First-principles data

| Crystal | Case | Method | Remark | Result |
|---|---|---|---|---|
| C + Ge system (two neutral atoms in free space) | lowest electronic state found, unrestricted calculation | scalar-relativistic LDA | unlike r2SCAN's | net number of unpaired electrons at 1.5 Å 0.00 |
| an isolated pair of neutral S and Zr atoms | lowest electronic state found, spin-unrestricted | scalar-relativistic r2SCAN | spin-contaminated, so the true ground state's may differ | net number of unpaired electrons at 1.1 Å 0.00; net number of unpaired electrons at 1.2 Å 0.00 |